Computed values

Formula; Space group; System; measured; Theory; Remark; Result
LiBaMnO4; #173; -; -; DFT-PBE; -; heat of formation -2.17 eV per atom
calcium selenide; #194; -; CaSe (B1, Fm-3m): formation enthalpy = -368.2 kJ/mol (298.15 K); DFT-r2SCAN; -; heat of formation -2.17 eV per atom
CaMgPt2; #225; -; -; DFT-r2SCAN; -; magnetization M 0.00 μB per atom
HfMn6Ga6; #38; -; -; DFT-r2SCAN; -; magnetization M 0.00 μB per atom
CsAg3HgTe3; #67; -; -; r²SCAN+rVV10; -; cell volume per atom 29.9 Å³/atom
Be2SeS; P-4m2; -; -; r²SCAN with spin-orbit coupling; -; E_inv (r2SCAN, negative for inverted bands) 3.19 eV
Lu2BiO3F3; Imm2; -; -; DFT-HSE06; -; heat of formation -3.21 eV per atom
KLa2FeO4; #164; -; -; r²SCAN+U; -; "maximum on-site magnetic moment 2.73 Bohr magnetons; μ_0M_s 0.00 T; lowest energy among non-FM spin configurations, referenced to FM -14 meV per magnetic atom"
Hf3Rh2IrBi3; #156; -; -; DFT-PBE; -; heat of formation -0.61 eV per atom
Cs3TmO3; C2/m; -; -; DFT-HSE06; 4f levels left out; calculated band-gap energy 3.72 eV
Ba2Ca3Si7; P-62m; -; -; DFT-r2SCAN; -; "modulus of rigidity (G) 37 GPa; E 92 GPa"
L21 Co2TaGa; -; double counting: fixed, kelvin: 600; -; PBEsol+DMFT at 600 K with a fixed double counting; -; magnetic-ion PDOS normalized to the total DOS at the poorer DMFT gap edge (0 when the gap is absent or determined by a wide band) 0.0 %